GGA-PBE gives Na3AgH4O4 in Cm an electron effective mass m* of 0.42 m_e.